lutetium nickel oxide Lu3Ni5O12 (Ia-3d) by r²SCAN -> θ_CW -214 K